Simulation summary

1. bare TiSi$_2$ (C54) (001), reaction Ru(tmm)(CO)3 → Ru(tmm)(CO)2* + CO* (Ru(tmm)(CO)3 = tricarbonyl(trimethylenemethane)ruthenium) at a full inhibitor layer of trimethoxy(propyl)silane (bound by Si(nPr)(OMe)3 → SiC5H13O2* + CH3O*; 1.3 per nm²), cell footprint 1.57 nm²: optB88-vdW//r2SCAN+rVV10 (remark: not checked against measurements; the inhibitors move aside, over an unknown barrier; the slab has a lower form) reaction energy from the separated reactants to the adsorbed products -1.22 eV
2. Rh(CH$_2$CHCHCH$_2$)* + O* -> Rh(CH$_2$CHCHCH)* + OH* on Rh (111): RPBE//rev-vdW-DF2 (remark: this method puts whole depositions too far uphill) reaction energy E$_{rxn}$, non-interacting separate adsorbates 0.40 eV
3. a-HfO$_2$ with an OH site density of 6.7 sites/nm², reaction [C6H6N]* + Hf(MeCp)2Me2 → Me* + [C6H6N]Hf(MeCp)2Me (Hf(MeCp)2Me2 = dimethylbis(methylcyclopentadienyl)hafnium) at a full inhibitor layer of aniline (bound by aniline + OH* → C6H6N* + H2O; 4.2 per nm²), less one molecule per cell,, cell footprint 1.19 nm²: optB88-vdW//r2SCAN+rVV10 (remark: not checked against measurements; one patch of a glass that a learned potential made) reaction energy from the separated reactants to the adsorbed products -0.75 eV, reaction energy between isolated reactants and isolated products 0.75 eV
4. low-cristobalite SiO$_2$(101) with 4.9 single silanol groups per square nanometre, reaction O-Mo(NtBu)2(NMe2)* → O-MoH(NtBu)2* + MeN=CH2 (β-hydride elimination; following O-H* + Mo(NtBu)2(NMe2)2 → O-Mo(NtBu)2(NMe2)* + HNMe2; the grafted Mo is bonded to one O of the surface), cell cross-section 1.63 nm² parallel to the surface: HSE06-D3(BJ)//r2SCAN+rVV10 (remark: not checked against measurements) reaction energy to the separated products 2.33 eV, reaction energy to infinitely separated products (best site among those sampled) 2.19 eV, reaction energy ΔE before by-product desorption, products adsorbed 1.75 eV, energy required to desorb the gaseous product 0.58 eV
5. CHCO(a) → CH(a) + CO(a) on the ruthenium (0001) surface: r2SCAN+rVV10//rev-vdW-DF2 (remark: not checked against measurements) reaction energy E$_{rxn}$, non-interacting separate adsorbates -0.95 eV
6. CH$_2$NCH* + O* -> CH$_2$NC* + OH* on Cu (111): optB88-vdW//rev-vdW-DF2 (remark: not checked against measurements) reaction energy E$_{rxn}$, non-interacting separate adsorbates -0.48 eV
7. reaction SiH2I2* → SiH2I* + I* on Si-terminated PtSi(011) (axes b < a < c) precovered with 3.8 CH2CHCH2 per nm², 1.58 nm² of surface per periodic cell: rev-vdW-DF2 (remark: not checked against measurements) reaction energy E$_{rxn}$, non-interacting separate adsorbates -0.79 eV
8. hydroxylated m-ZrO$_2$(-111) with 4.5 × 10¹⁴ bridging OH/cm², reaction O-H* + Ru(tmm)(CO)3 → O-Ru(CO)3(tmm·H)* (Ru(tmm)(CO)3 = tricarbonyl(trimethylenemethane)ruthenium) at a full inhibitor layer of 3-hexyne (bound by hexyne + H* → C6H11*; 3.0 per nm²), cell footprint 1.33 nm²: ωB97M-V//r2SCAN+rVV10 (remark: not checked against measurements) reaction energy from the separated reactants to the adsorbed products 2.47 eV
9. a-Ta$_2$O$_5$ with an OH site density of 4.7 sites/nm², reaction O-H* + Hf(NMe2)4 → O-Hf(NMe2)3* + HNMe2 (Hf(NMe2)4 = tetrakis(dimethylamido)hafnium) at a full inhibitor layer of trimethoxy(propyl)silane (bound by Si(nPr)(OMe)3 + H* → SiC5H13O2* + CH4O; 1.6 per nm²), less one molecule per cell,, cell footprint 1.27 nm²: optB88-vdW//r2SCAN+rVV10 (remark: not checked against measurements; one patch of a glass that a learned potential made; the slab has a lower form) reaction energy from the separated reactants to the adsorbed products -2.94 eV, reaction energy between isolated reactants and isolated products -1.90 eV
10. Ge(100)-(2×1), with one H on each dimer atom, reaction SiH4 → SiH3* + H*, 1.28 nm² cell: r2SCAN+rVV10 (remark: not checked against measurements) reaction energy from the separated reactants to the adsorbed products -0.16 eV
11. loss of one H atom from adsorbed CH$_3$CC to the W(110) surface, leaving CH$_2$CC* and H*: rev-vdW-DF2 (remark: not checked against measurements) reaction energy E$_{rxn}$, non-interacting separate adsorbates 0.13 eV
12. Si(100)-(2×1), with one OH and one H on each dimer, and every OH on the same side of the row, reaction OH* + BuSH → SBu* + H2O (BuSH = butanethiol), 1.18 nm² cell: HSE06-D3(BJ)//r2SCAN+rVV10 (remark: not checked against measurements) reaction energy from the separated reactants to the adsorbed products -0.76 eV, reaction energy between isolated reactants and isolated products -0.28 eV, overall reaction energy, separated reactants to separated products (annealed surface) -0.40 eV, energy of desorption of the volatile product 0.48 eV
13. decomposition of adsorbed SiI$_2$N(C(CH$_3$)(NCH$_3$))(CH$_3$) to adsorbed N,N'-dimethylacetamidinate and adsorbed SiI$_2$ over the Ru/Si-terminated (110) surface of RuSi in the CsCl structure, Me-amd: N,N'-dimethylacetamidinate: r2SCAN+rVV10//rev-vdW-DF2 (remark: not checked against measurements) reaction energy E$_{rxn}$, non-interacting separate adsorbates 0.39 eV
14. dissociation of adsorbed BF into B* and F* on Mo(321) at a B precoverage of 23.4 nm⁻², 1.11 nm² of surface per periodic cell: optB88-vdW//rev-vdW-DF2 (remark: not checked against measurements; the surface itself rearranges; the layer rearranges into a lower form than its reference; the layer has a lower arrangement that the search missed) reaction energy E$_{rxn}$, non-interacting separate adsorbates 0.39 eV
15. the reaction SiI3N(CH3)2* → SiI2N(CH3)2* + I* on Si-terminated tetragonal WSi2(112): r2SCAN+rVV10//rev-vdW-DF2 (remark: not checked against measurements) reaction energy E$_{rxn}$, non-interacting separate adsorbates -1.93 eV
16. Nb(110) with 7.3×10¹⁴ F/cm² on its terrace, etch step *NbO + *F → NbOF(g) (the Nb is an adatom, and takes F from the terrace), simulation cell with a 1.23 nm² cross-section parallel to the surface: RPBE//r2SCAN+rVV10 (remark: not checked against measurements; its electronic state is in doubt; the open-shell product is less sure) reaction energy to the separated products 3.24 eV
17. reaction Ni(tmeda)Cl2* + Si* → Ni(tmeda)Cl* + SiCl* on Si-terminated NiSi2(111), tmeda: tetramethylethylenediamine: rev-vdW-DF2 (remark: this method puts whole depositions too far uphill) reaction energy E$_{rxn}$, non-interacting separate adsorbates -1.21 eV
18. reaction Ti(CH3CH(CH3)O)2(NH2)* → Ti(CH3CH(CH3)O)2(NH)* + H* on N/Ti-terminated TiN(100): optB88-vdW//rev-vdW-DF2 (remark: this method puts whole depositions too far uphill) reaction energy E$_{rxn}$, non-interacting separate adsorbates 0.41 eV
19. CCO(ads) → CO(ads) + C(ads) on Ir(211): rev-vdW-DF2 (remark: not checked against measurements) reaction energy E$_{rxn}$, non-interacting separate adsorbates -1.06 eV
20. splitting of adsorbed SiBr$_2$I$_2$ into adsorbed SiBrI$_2$ and one bromine adatom on the silicon-terminated (10-11) plane of hexagonal MoSi$_2$: rev-vdW-DF2 (remark: not checked against measurements; the surface itself rearranges) reaction energy E$_{rxn}$, non-interacting separate adsorbates -1.35 eV
21. a-Al$_2$O$_3$ with an OH site density of 7.2 sites/nm², reaction [C6H6N]* + Mo(NtBu)2(NMe2)2 → NMe2* + [C6H6N]Mo(NtBu)2(NMe2) (Mo(NtBu)2(NMe2)2 = bis(tert-butylimido)bis(dimethylamido)molybdenum) at a full inhibitor layer of aniline (bound by aniline + OH* → C6H6N* + H2O; 4.5 per nm²), cell footprint 1.11 nm²: rev-vdW-DF2//r2SCAN+rVV10 (remark: not checked against measurements; a surface atom is drawn up, over an unknown barrier; one patch of a glass that a learned potential made; the slab has a lower form) reaction energy between isolated reactants and isolated products 3.24 eV
22. the reaction CH3CH2NHCH3* → CH3CHNHCH3* + H* on Ni/Si-terminated NiSi(111): RPBE//rev-vdW-DF2 (remark: not checked against measurements) reaction energy E$_{rxn}$, non-interacting separate adsorbates -0.21 eV
23. the reaction SiCl* → Cl* + Si* on Sc/Si-terminated ScSi(010) (axes c < a < b): rev-vdW-DF2 (remark: not checked against measurements; a bond is so stretched that an adsorbate may be little more than its pieces; the program warned about an electronic state) reaction energy E$_{rxn}$, non-interacting separate adsorbates -1.16 eV
24. the reaction CoCl* + H* → Co* + HCl* on Co(0001): optB88-vdW//rev-vdW-DF2 (remark: this method puts whole depositions too far uphill) reaction energy E$_{rxn}$, non-interacting separate adsorbates 1.68 eV